Relaxed structures from a DFT study of Ni on Ga's site in GaAlSb2 (P-4m2)

They can include metastable forms and reference structures, such as a clean host or a free molecule. Learned potentials proposed many of the starting structures, and made any amorphous part.

A periodic cell (Al12Ga11NiSb24, charge -1), relaxed in r2SCAN+rVV10:
48
Lattice="-4.3383 -8.6766 -6.1288 4.3383 -8.6766 6.1288 -8.6766 4.3383 6.1288" pbc="T T T"
Al -2.194 -10.845 -3.075
Al -6.478 -6.515 -3.08
Al -2.19 -6.5 -3.08
Sb -2.172 -13.05 -1.554
Sb -6.534 -8.673 -1.508
Sb -2.161 -8.673 -1.525
Sb -6.489 -4.331 -1.536
Sb -2.166 -4.302 -1.535
Ga -8.709 -4.341 -0.078
Ga -0.013 -13.151 0.003
Ga -8.689 -8.674 0.031
Ga -4.341 -8.676 -0.01
Ga -4.331 -4.314 0.001
Ga 0.002 -4.203 0.014
Sb 0 -15.416 1.496
Sb -4.34 -10.859 1.505
Sb 0.014 -10.891 1.502
Sb -8.685 -6.484 1.523
Sb -4.352 -6.506 1.517
Sb -0.003 -6.462 1.5
Sb -8.677 -2.186 1.516
Sb -4.333 -2.14 1.525
Sb 0.004 -1.936 1.499
Al -2.162 -10.851 3.039
Al -2.174 -6.511 3.049
Al -6.49 -10.92 3.073
Al 2.165 -10.78 3.072
Al 2.146 -6.581 3.071
Al -6.524 -6.518 3.065
Al -2.139 -2.155 3.056
Al -6.51 -2.149 3.059
Sb -6.519 -8.712 4.595
Sb -2.174 -8.683 4.592
Sb -6.501 -4.334 4.598
Sb -2.164 -4.343 4.591
Sb -6.508 0.036 4.605
Sb -6.642 -13.011 4.717
Sb 2.308 -8.674 4.716
Ga -4.345 -8.689 6.118
Ga 0.044 -8.68 6.057
Ga 0.011 -4.366 6.119
Ga -8.677 -4.335 6.117
Ga -4.328 -4.344 6.131
Sb 0.006 -6.53 7.65
Sb -4.33 -6.516 7.663
Sb -4.342 -2.184 7.672
Al -2.146 -6.437 9.204
Ni -4.336 -4.339 12.218

A periodic cell (Al12Ga11NiSb24, charge -1, atomic moments summing to 1.4 μB), relaxed in r2SCAN+rVV10 with forces of up to 0.14 eV/Å left:
48
Lattice="-4.3383 -8.6766 -6.1288 4.3383 -8.6766 6.1288 -8.6766 4.3383 6.1288" pbc="T T T"
Al -2.213 -10.846 -3.118
Al -6.466 -6.516 -3.118
Al -2.213 -6.513 -3.115
Sb -2.176 -8.681 -1.55
Sb -6.464 -4.344 -1.563
Sb -2.172 -13.01 -1.542
Sb -6.512 -8.678 -1.546
Sb -2.148 -4.344 -1.546
Ga -0.021 -13.067 0.033
Ga -8.663 -8.686 0.017
Ga -4.342 -8.685 -0.012
Ga -0.011 -8.679 -0.015
Ga -8.63 -4.344 -0.042
Ga -4.315 -4.328 -0.015
Ga 0.01 -4.292 0.022
Sb -0.002 -15.347 1.414
Sb 0.003 -2.019 1.408
Sb -4.353 -10.856 1.522
Sb 0.009 -10.851 1.528
Sb -8.666 -6.501 1.522
Sb -4.339 -6.509 1.508
Sb 0.008 -6.504 1.523
Sb -8.669 -2.186 1.523
Sb -4.339 -2.159 1.512
Al -2.125 -2.159 3.012
Al -6.497 -10.893 3.12
Al -2.174 -10.837 3.054
Al 2.163 -10.796 3.11
Al 2.16 -6.552 3.108
Al -6.504 -6.513 3.068
Al -2.173 -6.507 3.057
Al -6.501 -2.166 3.066
Sb -6.528 -8.681 4.616
Sb -2.22 -8.671 4.602
Sb -6.499 -4.339 4.605
Sb -2.17 -4.326 4.578
Sb -6.495 0.001 4.611
Sb -6.546 -13.017 4.736
Sb 2.208 -8.672 4.73
Ga -0.038 -8.668 6.099
Ga -4.325 -4.335 6.141
Ga -0.003 -4.347 6.117
Ga -4.37 -8.67 6.159
Sb -4.332 -6.493 7.687
Sb -0.016 -6.506 7.658
Sb -4.332 -2.18 7.687
Al -2.157 -6.46 9.247
Ni -4.338 -4.34 12.153

A periodic cell (Al12Ga11NiSb24, charge +1), relaxed in r2SCAN+rVV10:
48
Lattice="-4.3383 -8.6766 -6.1288 4.3383 -8.6766 6.1288 -8.6766 4.3383 6.1288" pbc="T T T"
Al -6.489 -6.55 -3.154
Sb -6.504 -8.693 -1.554
Sb -6.434 -4.364 -1.588
Sb -2.152 -4.367 -1.58
Sb -2.202 -12.987 -1.532
Sb -2.191 -8.692 -1.538
Ga -0.026 -12.996 -0.015
Ga -8.645 -8.698 0.023
Ga -4.355 -8.69 -0.005
Ga -8.564 -4.369 -0.039
Ga -4.301 -4.351 -0.04
Sb -0.017 -15.335 1.345
Sb 0.005 -2.046 1.343
Sb -8.643 -6.518 1.527
Sb -4.335 -6.512 1.503
Sb 0.014 -6.52 1.544
Sb -8.646 -2.194 1.517
Sb -4.351 -2.175 1.486
Sb -4.374 -10.855 1.556
Sb 0.003 -10.823 1.569
Al -10.879 -6.483 2.97
Al -2.178 -6.497 3.047
Al -10.88 -2.224 2.961
Al -2.141 -2.143 2.966
Al -2.189 -10.832 3.063
Al 2.177 -10.784 3.129
Al -6.485 -6.506 3.066
Al 2.176 -6.532 3.119
Al -6.489 -2.187 3.059
Al -6.516 -10.878 3.159
Sb -6.51 -8.663 4.644
Sb -2.241 -8.657 4.607
Sb -6.489 -4.343 4.616
Sb -2.161 -4.308 4.56
Sb -6.467 -0.017 4.616
Sb -6.534 -13.012 4.842
Sb 2.191 -8.65 4.837
Ga -0.101 -8.662 6.122
Ga -8.68 -4.342 6.091
Ga -4.311 -4.323 6.13
Ga -0.027 -4.321 6.128
Ga -8.661 -0.013 6.084
Ga -4.362 -8.659 6.183
Sb -4.333 -6.467 7.705
Sb -0.054 -6.482 7.676
Sb -4.322 -2.194 7.709
Al -2.19 -6.464 9.28
Ni -4.337 -4.346 12.145

A periodic cell (Al12Ga11NiSb24, charge +1, atomic moments summing to 1.4 μB), relaxed in r2SCAN+rVV10:
48
Lattice="-4.3383 -8.6766 -6.1288 4.3383 -8.6766 6.1288 -8.6766 4.3383 6.1288" pbc="T T T"
Ni -4.33 -8.676 -6.068
Al -6.501 -6.512 -3.088
Sb -2.174 -13.022 -1.526
Sb -6.505 -8.68 -1.529
Sb -2.176 -8.685 -1.527
Sb -6.526 -4.338 -1.527
Sb -2.192 -4.33 -1.542
Ga -4.337 -13.01 -0.005
Ga -4.342 -8.679 -0.004
Ga -8.725 -4.353 -0.03
Ga -4.352 -4.337 -0.009
Sb -0.004 -2.098 1.445
Sb -0.017 -15.265 1.458
Sb -4.352 -10.852 1.535
Sb 0.009 -10.843 1.546
Sb -8.676 -6.51 1.525
Sb -4.339 -6.51 1.519
Sb 0.011 -6.511 1.531
Sb -8.679 -2.178 1.518
Sb -4.335 -2.163 1.519
Al -10.868 -6.507 3.026
Al -10.869 -2.183 3.025
Al -6.507 -2.174 3.046
Al -2.15 -2.163 3.033
Al -6.52 -10.875 3.079
Al -2.174 -10.847 3.056
Al -6.505 -6.506 3.056
Al -2.167 -6.506 3.05
Sb -6.493 -8.686 4.606
Sb -2.144 -8.674 4.603
Sb -6.496 -4.338 4.603
Sb -2.155 -4.335 4.59
Sb -6.504 0.006 4.596
Sb -6.663 -13.013 4.711
Sb 2.32 -8.668 4.722
Ga -8.669 -8.684 6.105
Ga -4.317 -8.682 6.122
Ga 0.046 -8.674 6.112
Ga -8.673 -4.342 6.099
Ga -4.322 -4.333 6.118
Ga -8.683 0.005 6.088
Ga -4.336 0.003 6.119
Sb -4.331 -6.503 7.651
Sb -0.013 -6.498 7.662
Sb -4.336 -2.173 7.654
Al -6.488 -6.469 9.202
Al -2.18 -6.476 9.205
Al -6.494 -2.195 9.202

A periodic cell (Al12Ga11NiSb24, charge -3), relaxed in r2SCAN+rVV10 with forces of up to 0.21 eV/Å left:
48
Lattice="-4.3383 -8.6766 -6.1288 4.3383 -8.6766 6.1288 -8.6766 4.3383 6.1288" pbc="T T T"
Al -2.266 -10.889 -3.113
Al -6.428 -6.472 -3.125
Al -2.272 -6.448 -3.1
Sb -2.161 -13.047 -1.551
Sb -6.517 -8.666 -1.58
Sb -2.18 -8.672 -1.606
Sb -6.512 -4.322 -1.537
Sb -2.133 -4.308 -1.523
Ga -8.755 -4.322 -0.089
Ga -4.337 -8.683 -0.044
Ga -0.042 -8.683 -0.035
Ga -4.326 -4.299 -0.022
Ga -0.047 -13.1 0.09
Ga -0.004 -4.272 0.099
Sb 0.002 -15.382 1.394
Sb 0 -1.984 1.388
Sb -4.36 -10.852 1.497
Sb 0.004 -10.846 1.5
Sb -8.716 -6.488 1.503
Sb -4.364 -6.502 1.493
Sb -0.017 -6.525 1.508
Sb -8.72 -2.182 1.526
Sb -4.325 -2.139 1.516
Al -2.174 -10.832 3.042
Al -6.542 -6.525 3.05
Al -2.091 -2.186 3.012
Al -6.519 -2.14 3.043
Al -6.505 -10.922 3.102
Al 2.145 -10.769 3.111
Al 2.125 -6.604 3.1
Al -2.194 -6.523 3.056
Sb -6.573 -8.695 4.599
Sb -2.198 -8.681 4.611
Sb -6.516 -4.331 4.582
Sb -2.191 -4.343 4.593
Sb -6.54 0.02 4.603
Sb -6.698 -13.021 4.708
Sb 2.378 -8.675 4.712
Ga 0.082 -8.676 6.022
Ga -4.39 -8.68 6.126
Ga 0.008 -4.373 6.11
Ga -4.342 0.001 6.111
Ga -4.352 -4.351 6.153
Sb 0.012 -6.54 7.641
Sb -4.346 -6.525 7.684
Sb -4.358 -2.164 7.668
Al -2.139 -6.434 9.223
Ni -4.333 -4.341 12.243

A periodic cell (Al12Ga11NiSb24, charge -2, atomic moments summing to 0.8 μB), relaxed in r2SCAN+rVV10 with forces of up to 0.11 eV/Å left:
48
Lattice="-4.3383 -8.6766 -6.1288 4.3383 -8.6766 6.1288 -8.6766 4.3383 6.1288" pbc="T T T"
Al -2.218 -10.864 -3.083
Al -6.451 -6.495 -3.094
Al -2.219 -6.481 -3.084
Sb -2.162 -8.673 -1.552
Sb -2.161 -13.04 -1.542
Sb -6.518 -8.669 -1.536
Sb -6.494 -4.331 -1.534
Sb -2.153 -4.313 -1.53
Ga -8.715 -4.333 -0.068
Ga -8.678 -8.674 0.013
Ga -4.334 -8.677 -0.017
Ga -0.014 -8.677 -0.004
Ga -4.326 -4.311 -0.002
Ga -0.017 -13.131 0.051
Ga -0.002 -4.229 0.054
Sb 0.006 -15.387 1.458
Sb -4.341 -10.854 1.505
Sb 0.014 -10.876 1.504
Sb -8.691 -6.488 1.518
Sb -4.348 -6.506 1.514
Sb 0.001 -6.482 1.505
Sb -8.688 -2.184 1.523
Sb -4.326 -2.143 1.526
Sb 0.008 -1.974 1.462
Al -2.162 -10.846 3.046
Al -2.114 -2.17 3.042
Al -6.49 -10.909 3.086
Al 2.157 -10.783 3.091
Al 2.147 -6.576 3.089
Al -6.525 -6.518 3.067
Al -2.171 -6.515 3.056
Al -6.508 -2.147 3.06
Sb -6.533 -8.698 4.6
Sb -2.181 -8.683 4.599
Sb -6.507 -4.332 4.597
Sb -2.172 -4.342 4.594
Sb -6.516 0.024 4.608
Sb -6.627 -13.014 4.69
Sb 2.304 -8.675 4.692
Ga -4.357 -8.685 6.129
Ga 0.05 -8.678 6.059
Ga 0.011 -4.37 6.122
Ga -4.336 -4.346 6.142
Sb -4.335 -6.517 7.67
Sb 0.013 -6.533 7.653
Sb -4.341 -2.174 7.669
Al -2.143 -6.446 9.216
Ni -4.332 -4.344 12.204

A periodic cell (Al12Ga11NiSb24, atomic moments summing to 0.8 μB), relaxed in r2SCAN+rVV10 with forces of up to 0.14 eV/Å left:
48
Lattice="-4.3383 -8.6766 -6.1288 4.3383 -8.6766 6.1288 -8.6766 4.3383 6.1288" pbc="T T T"
Al -6.474 -6.527 -3.114
Sb -6.463 -4.341 -1.562
Sb -2.162 -4.32 -1.552
Sb -2.183 -13.022 -1.542
Sb -6.518 -8.677 -1.527
Sb -2.17 -8.679 -1.526
Ga -8.635 -4.34 -0.05
Ga -0.02 -13.084 -0.006
Ga -8.664 -8.676 0.03
Ga -4.346 -8.678 -0.006
Ga -4.32 -4.323 -0.014
Sb 0.013 -15.367 1.439
Sb 0.028 -1.992 1.434
Sb -4.364 -10.852 1.53
Sb -0.002 -10.864 1.523
Sb -8.659 -6.49 1.529
Sb -4.339 -6.503 1.511
Sb 0.001 -6.483 1.512
Sb -8.655 -2.177 1.526
Sb -4.33 -2.147 1.512
Al -2.181 -10.837 3.046
Al -10.861 -6.497 3.027
Al -2.173 -6.497 3.047
Al -10.862 -2.181 3.022
Al -2.123 -2.143 3.013
Al -6.509 -10.897 3.116
Al 2.159 -10.783 3.08
Al -6.499 -6.505 3.066
Al 2.149 -6.549 3.082
Al -6.489 -2.162 3.062
Sb -6.519 -8.683 4.615
Sb -2.216 -8.665 4.596
Sb -6.491 -4.334 4.611
Sb -2.159 -4.32 4.577
Sb -6.485 0.014 4.613
Sb 2.21 -8.661 4.733
Sb -6.582 -13.011 4.778
Ga -4.36 -8.668 6.149
Ga -0.044 -8.66 6.092
Ga -8.676 -4.336 6.107
Ga -4.316 -4.327 6.132
Ga -0.003 -4.336 6.12
Ga -8.667 0.072 6.11
Sb -4.329 -6.487 7.683
Sb -0.018 -6.496 7.663
Sb -4.337 -2.181 7.689
Al -2.164 -6.449 9.241
Ni -4.371 -4.34 12.173

A periodic cell (Al12Ga11NiSb24, atomic moments summing to 2 μB), relaxed in r2SCAN+rVV10:
48
Lattice="-4.3383 -8.6766 -6.1288 4.3383 -8.6766 6.1288 -8.6766 4.3383 6.1288" pbc="T T T"
Ni -4.328 -8.676 -6.061
Al -2.203 -10.85 -3.105
Al -6.489 -6.505 -3.093
Al -2.202 -6.511 -3.102
Sb -2.17 -13.014 -1.531
Sb -6.5 -8.678 -1.545
Sb -2.178 -8.683 -1.542
Sb -6.528 -4.34 -1.531
Sb -2.181 -4.337 -1.542
Ga -4.336 -13.015 -0.001
Ga -4.341 -8.682 -0.003
Ga -8.73 -4.349 -0.026
Ga -4.349 -4.335 -0.01
Sb -0.011 -15.244 1.439
Sb -0.007 -2.117 1.431
Sb -4.348 -10.852 1.532
Sb 0.012 -10.837 1.542
Sb -8.679 -6.511 1.517
Sb -4.338 -6.509 1.514
Sb 0.012 -6.521 1.535
Sb -8.683 -2.178 1.514
Sb -4.334 -2.165 1.515
Al -6.508 -2.172 3.049
Al -2.144 -2.17 3.032
Al -6.517 -10.873 3.089
Al -2.171 -10.845 3.064
Al 2.187 -10.809 3.089
Al -6.506 -6.507 3.057
Al -2.168 -6.509 3.06
Al 2.186 -6.535 3.087
Sb -6.497 -8.679 4.6
Sb -2.145 -8.675 4.604
Sb -6.5 -4.337 4.596
Sb -2.16 -4.335 4.59
Sb -6.511 -0.001 4.591
Sb -6.655 -13.015 4.693
Sb 2.321 -8.671 4.708
Ga -8.671 -8.672 6.123
Ga -4.323 -8.678 6.128
Ga 0.052 -8.671 6.117
Ga -8.679 -4.342 6.107
Ga -4.328 -4.333 6.127
Ga -8.681 -0.011 6.116
Ga -4.335 0.001 6.113
Sb -4.334 -6.504 7.651
Sb -0.012 -6.501 7.662
Sb -4.333 -2.166 7.65
Al -2.181 -6.478 9.216

A periodic cell (Al24Ga23NiSb48, charge +1, atomic moments summing to 1.4 μB), relaxed in r2SCAN+rVV10:
96
Lattice="8.6766 0 -12.2576 4.3383 13.0149 -6.1288 8.6766 4.3383 12.2576" pbc="T T T"
Sb 10.858 8.688 -13.798
Sb 10.855 13.025 -13.795
Sb 15.191 13.023 -13.791
Ga 13.017 8.682 -12.266
Ga 13.021 13.013 -12.268
Sb 8.68 2.05 -10.836
Sb 8.682 6.502 -10.756
Sb 13.017 6.508 -10.751
Sb 13.014 10.85 -10.744
Sb 8.672 10.862 -10.727
Sb 17.36 15.199 -10.732
Al 10.811 2.162 -9.229
Al 10.848 6.499 -9.206
Al 10.847 10.833 -9.194
Al 15.182 10.839 -9.201
Al 15.186 15.177 -9.202
Sb 6.509 4.323 -7.66
Sb 10.84 4.329 -7.668
Sb 6.504 8.673 -7.658
Sb 10.851 8.661 -7.65
Sb 15.183 8.669 -7.662
Sb 10.818 13.007 -7.663
Sb 15.167 13.006 -7.659
Sb 6.397 13.003 -7.563
Ga 8.679 4.332 -6.138
Ga 13.014 4.332 -6.147
Ga 8.675 8.674 -6.137
Ga 13.024 8.663 -6.126
Ni 4.344 13 -6.126
Ga 8.639 13.016 -6.136
Ga 12.993 13.015 -6.141
Ga 17.343 13.017 -6.146
Sb 4.349 10.934 -4.69
Sb 4.33 2.15 -4.596
Sb 8.678 2.166 -4.616
Sb 4.34 6.512 -4.613
Sb 8.684 6.504 -4.621
Sb 13.02 6.488 -4.604
Sb 8.673 10.844 -4.615
Sb 13.007 10.844 -4.622
Sb 17.346 10.842 -4.62
Sb 13.008 15.186 -4.622
Sb 17.354 15.186 -4.626
Al 6.509 2.165 -3.071
Al 6.514 6.506 -3.08
Al 10.848 6.506 -3.074
Al 10.842 10.848 -3.076
Al 15.174 10.849 -3.081
Al 6.489 10.862 -3.092
Al 19.511 10.852 -3.08
Al 15.177 15.186 -3.085
Al 19.53 15.21 -3.103
Al 15.186 6.478 -3.048
Sb 2.168 4.329 -1.523
Sb 6.519 4.336 -1.532
Sb 10.863 4.333 -1.543
Sb 6.499 8.68 -1.547
Sb 10.844 8.679 -1.538
Sb 15.184 8.669 -1.539
Sb 10.84 13.017 -1.537
Sb 15.177 13.016 -1.536
Sb 15.308 4.327 -1.434
Ga 4.347 4.337 -0.011
Ga 8.695 4.342 -0.014
Ga 13.041 4.345 -0.027
Ga 8.673 8.684 -0.023
Ga 13.011 8.68 -0.016
Ga 17.342 8.657 -0.008
Ga 8.681 13.024 -0.002
Ga 13.005 13.021 -0.011
Ga 17.342 13.034 -0.012
Sb 4.326 2.17 1.517
Sb 8.671 6.515 1.501
Sb 13.019 6.508 1.506
Sb 8.67 10.849 1.505
Sb 13.011 10.85 1.507
Sb 13.01 15.189 1.517
Al 6.502 2.168 3.048
Al 6.506 6.506 3.05
Al 10.839 6.512 3.042
Al 15.201 6.507 3.024
Al 10.837 10.846 3.048
Al 15.178 10.842 3.05
Al 10.85 15.213 3.077
Al 15.16 15.207 3.08
Sb 6.505 4.337 4.585
Sb 10.841 4.342 4.582
Sb 10.843 8.674 4.593
Sb 10.84 13.017 4.593
Ga 8.67 4.333 6.111
Ga 13.006 4.337 6.112
Ga 8.67 8.672 6.12
Ga 13 8.672 6.127
Ga 13.001 13.041 6.117
Sb 8.668 6.496 7.644
Al 10.814 6.487 9.21

A periodic cell (Al24Ga23NiSb48, charge -1, atomic moments summing to 1.5 μB), relaxed in r2SCAN+rVV10:
96
Lattice="8.6766 0 -12.2576 4.3383 13.0149 -6.1288 8.6766 4.3383 12.2576" pbc="T T T"
Al 10.893 10.86 -15.373
Sb 10.852 8.694 -13.806
Sb 10.845 13.016 -13.802
Sb 15.189 13.013 -13.803
Ga 8.688 8.669 -12.265
Ga 13.019 8.677 -12.277
Ga 8.69 13.013 -12.262
Ga 13.018 13.014 -12.283
Ga 8.666 4.273 -12.229
Sb 8.672 2.01 -10.842
Sb 8.673 6.488 -10.744
Sb 13.015 6.507 -10.749
Sb 8.673 10.84 -10.737
Sb 13.023 10.845 -10.749
Sb 17.36 15.188 -10.734
Al 6.551 2.158 -9.242
Al 10.798 2.153 -9.249
Al 6.51 6.517 -9.19
Al 10.843 6.507 -9.205
Al 10.854 10.844 -9.209
Al 15.188 10.845 -9.198
Al 6.525 10.895 -9.154
Sb 6.513 4.326 -7.678
Sb 10.841 4.323 -7.686
Sb 6.504 8.692 -7.655
Sb 10.847 8.676 -7.661
Sb 10.888 13.015 -7.67
Sb 15.2 13.017 -7.659
Sb 15.186 8.678 -7.647
Sb 6.5 13.014 -7.543
Ga 8.681 4.336 -6.151
Ga 8.722 13.015 -6.156
Ga 4.35 4.343 -6.134
Ga 13.002 4.334 -6.142
Ga 4.345 8.744 -6.101
Ga 8.675 8.688 -6.136
Ga 13.012 8.673 -6.127
Ga 13.037 13.017 -6.134
Ga 17.365 13.024 -6.128
Sb 4.338 11.008 -4.715
Sb 4.327 2.169 -4.608
Sb 8.677 2.167 -4.623
Sb 4.333 6.527 -4.618
Sb 8.672 6.507 -4.625
Sb 13.012 6.5 -4.607
Sb 13.022 10.847 -4.604
Sb 8.68 10.855 -4.608
Sb 17.351 10.852 -4.598
Sb 13.015 15.186 -4.602
Sb 17.355 15.195 -4.606
Al 6.508 2.169 -3.082
Al 10.842 2.171 -3.077
Al 2.172 6.501 -3.059
Al 6.502 6.511 -3.078
Al 10.834 6.511 -3.076
Al 10.846 10.849 -3.065
Al 6.463 10.859 -3.121
Al 15.189 15.189 -3.06
Al 2.182 2.121 -3.021
Al 15.162 6.46 -3.026
Al 15.183 10.845 -3.048
Sb 6.505 8.693 -1.554
Sb 2.15 4.326 -1.523
Sb 6.485 4.339 -1.539
Sb 10.797 4.341 -1.537
Sb 10.85 8.678 -1.525
Sb 15.182 8.664 -1.523
Sb 10.851 13.021 -1.516
Sb 15.176 13.023 -1.51
Sb 15.186 4.343 -1.412
Ga 4.321 4.328 -0.008
Ga 8.644 4.337 -0.008
Ga 12.964 4.342 -0.024
Ga 8.67 8.679 -0.015
Ga 13.017 8.669 0.007
Ga 8.67 13.02 -0.006
Ga 13.01 13.031 0.03
Sb 4.336 2.161 1.518
Sb 8.668 6.51 1.518
Sb 13.008 6.499 1.531
Sb 8.684 10.846 1.518
Sb 13.009 10.844 1.532
Sb 13.016 15.2 1.564
Al 6.5 2.175 3.064
Al 6.501 6.51 3.063
Al 10.839 6.513 3.069
Al 10.843 10.857 3.081
Al 10.831 15.239 3.106
Sb 6.512 4.342 4.611
Sb 10.841 4.343 4.617
Sb 10.839 8.679 4.619
Sb 10.858 13.036 4.611
Ga 8.675 4.343 6.154
Ga 8.672 8.667 6.156
Sb 8.675 6.5 7.696
Ni 8.674 4.34 12.115

A periodic cell (Al24Ga23NiSb48, atomic moments summing to 2 μB), relaxed in r2SCAN+rVV10:
96
Lattice="8.6766 0 -12.2576 4.3383 13.0149 -6.1288 8.6766 4.3383 12.2576" pbc="T T T"
Al 10.869 10.854 -15.348
Sb 10.845 8.689 -13.787
Sb 10.848 13.014 -13.791
Sb 15.186 13.017 -13.788
Ga 8.679 4.308 -12.251
Ga 13.012 8.674 -12.26
Ga 13.017 13.013 -12.266
Sb 8.672 2.067 -10.816
Sb 8.673 6.493 -10.734
Sb 13.014 6.503 -10.739
Sb 8.665 10.847 -10.731
Sb 13.01 10.845 -10.738
Sb 17.363 15.19 -10.728
Al 6.532 2.163 -9.219
Al 10.815 2.161 -9.222
Al 10.843 6.507 -9.196
Al 10.84 10.846 -9.195
Al 15.18 10.846 -9.195
Al 6.496 10.873 -9.172
Sb 6.515 4.334 -7.665
Sb 10.84 4.33 -7.667
Sb 6.502 8.686 -7.652
Sb 10.843 8.675 -7.652
Sb 15.183 8.676 -7.652
Sb 10.825 13.014 -7.653
Sb 15.181 13.016 -7.655
Sb 6.395 13.012 -7.577
Ga 4.344 0.001 -6.131
Ga 8.679 4.337 -6.133
Ga 13.013 4.333 -6.137
Ga 4.337 8.707 -6.116
Ga 8.672 8.676 -6.13
Ga 13.016 8.671 -6.125
Ni 4.339 13.011 -6.124
Ga 8.632 13.013 -6.146
Ga 13.004 13.011 -6.135
Ga 17.354 13.017 -6.132
Sb 4.336 10.944 -4.683
Sb 4.325 2.168 -4.6
Sb 8.677 2.167 -4.611
Sb 4.336 6.512 -4.609
Sb 8.675 6.506 -4.608
Sb 13.024 6.496 -4.601
Sb 8.661 10.849 -4.612
Sb 13.011 10.844 -4.606
Sb 17.35 10.846 -4.607
Sb 13.011 15.183 -4.614
Sb 17.358 15.188 -4.611
Al 6.504 2.166 -3.07
Al 10.848 2.171 -3.068
Al 6.505 6.51 -3.068
Al 10.848 6.508 -3.068
Al 10.835 10.849 -3.071
Al 15.182 10.846 -3.062
Al 6.477 10.855 -3.089
Al 19.519 10.851 -3.065
Al 15.183 15.188 -3.071
Al 2.159 2.143 -3.04
Al 15.193 6.477 -3.042
Sb 2.167 4.336 -1.531
Sb 6.511 4.337 -1.531
Sb 10.862 4.339 -1.527
Sb 6.498 8.685 -1.534
Sb 10.849 8.68 -1.529
Sb 15.191 8.668 -1.528
Sb 10.846 13.018 -1.527
Sb 15.182 13.02 -1.525
Sb 15.294 4.339 -1.444
Ga 4.339 4.334 -0.007
Ga 8.686 4.339 -0.008
Ga 13.052 4.339 -0.017
Ga 8.676 8.682 -0.013
Ga 13.022 8.675 -0.005
Ga 8.68 13.019 0
Ga 13.014 13.016 0.002
Ga 17.349 13.01 0.002
Sb 4.328 2.164 1.516
Sb 8.678 6.511 1.514
Sb 13.022 6.504 1.517
Sb 8.675 10.846 1.52
Sb 13.011 10.845 1.521
Sb 13.014 15.186 1.526
Al 6.5 2.172 3.057
Al 6.508 6.509 3.06
Al 10.849 6.511 3.058
Al 10.844 10.853 3.065
Al 15.18 10.852 3.065
Al 10.855 15.214 3.087
Sb 6.51 4.339 4.601
Sb 10.848 4.342 4.603
Sb 10.845 8.678 4.603
Sb 10.849 13.026 4.606
Ga 8.679 4.338 6.13
Ga 8.677 8.673 6.131
Ga 13.016 8.675 6.124
Sb 8.677 6.504 7.659

A periodic cell (Al24Ga23NiSb48, charge -2, atomic moments summing to 0.8 μB), relaxed in r2SCAN+rVV10:
96
Lattice="8.6766 0 -12.2576 4.3383 13.0149 -6.1288 8.6766 4.3383 12.2576" pbc="T T T"
Al 10.914 10.854 -15.38
Sb 10.855 8.69 -13.805
Sb 10.849 13.015 -13.807
Sb 15.179 13.014 -13.814
Ga 8.696 8.671 -12.267
Ga 13.018 8.67 -12.269
Ga 8.699 13.016 -12.264
Ga 13.017 13.014 -12.28
Ga 8.67 4.258 -12.189
Sb 8.67 2.03 -10.767
Sb 8.675 6.496 -10.743
Sb 13.011 6.501 -10.737
Sb 8.683 10.839 -10.748
Sb 13.024 10.843 -10.743
Sb 17.351 15.173 -10.746
Al 6.554 2.192 -9.208
Al 10.795 2.188 -9.218
Al 6.516 6.521 -9.181
Al 10.837 6.514 -9.192
Al 15.191 10.846 -9.192
Al 6.534 10.897 -9.175
Al 10.852 10.856 -9.204
Sb 10.854 4.342 -7.653
Sb 6.49 8.698 -7.658
Sb 10.836 8.689 -7.654
Sb 15.208 13.019 -7.651
Sb 6.497 4.347 -7.644
Sb 15.188 8.675 -7.645
Sb 6.398 12.977 -7.562
Sb 10.864 13.016 -7.648
Ga 8.638 13.015 -6.195
Ga 13.009 4.346 -6.118
Ga 4.34 4.35 -6.107
Ga 8.678 4.351 -6.137
Ga 8.654 8.699 -6.13
Ga 13.007 8.671 -6.128
Ga 4.345 8.774 -6.073
Ga 13.033 13.015 -6.135
Ga 17.382 13.03 -6.126
Sb 4.342 11.048 -4.727
Sb 4.323 2.167 -4.597
Sb 8.676 2.17 -4.619
Sb 4.332 6.538 -4.608
Sb 8.665 6.519 -4.607
Sb 13.023 6.513 -4.588
Sb 13.023 10.844 -4.603
Sb 8.671 10.869 -4.608
Sb 17.359 10.851 -4.601
Sb 13.018 15.185 -4.603
Sb 17.368 15.208 -4.612
Al 6.507 2.161 -3.075
Al 10.843 2.175 -3.073
Al 6.495 6.509 -3.058
Al 10.835 6.507 -3.067
Al 10.838 10.845 -3.071
Al 15.191 10.829 -3.05
Al 6.445 10.851 -3.123
Al 15.202 15.186 -3.07
Al 2.172 2.089 -3.014
Al 15.173 6.438 -3.014
Al 2.175 6.491 -3.048
Sb 2.137 4.31 -1.522
Sb 6.483 4.33 -1.524
Sb 10.831 4.339 -1.523
Sb 6.511 8.696 -1.538
Sb 10.854 8.678 -1.519
Sb 15.2 8.653 -1.515
Sb 10.849 13.014 -1.519
Sb 15.186 13.015 -1.522
Sb 15.29 4.308 -1.443
Ga 13.056 4.342 -0.067
Ni 17.346 4.417 -0.058
Ga 4.307 4.317 -0.001
Ga 8.66 4.334 -0.012
Ga 8.676 8.673 -0.003
Ga 13.028 8.663 0.009
Ga 8.655 13.01 -0.019
Ga 13.019 13.027 0.017
Sb 4.322 2.147 1.522
Sb 8.681 6.502 1.527
Sb 13.033 6.487 1.523
Sb 8.687 10.845 1.524
Sb 13.02 10.844 1.528
Sb 13.017 15.186 1.551
Al 6.494 2.169 3.057
Al 6.505 6.504 3.066
Al 10.865 6.506 3.062
Al 10.854 10.857 3.082
Al 10.824 15.233 3.084
Sb 6.51 4.336 4.614
Sb 10.849 4.338 4.612
Sb 10.846 8.674 4.614
Sb 10.871 13.035 4.606
Ga 8.681 4.336 6.15
Ga 8.68 8.662 6.153
Sb 8.672 6.497 7.687
